crystal	case	theory	remark	CBM weight on Tc [%]	difference in conduction band edge energy between spin channels (minority minus majority) [eV]
2H-WSe2 (P63/mmc) with Tc on 4.17% of the W sites (6.7×10²⁰ cm⁻³)	bulk layered crystal, periodic array of neutral dopants, at the undoped r2SCAN+rVV10 lattice, site symmetry mm2, no spin-orbit coupling	LAK on r2SCAN+rVV10 geometries	not checked against measurements; another form is close in energy, and other methods may prefer it	6.9	-0.065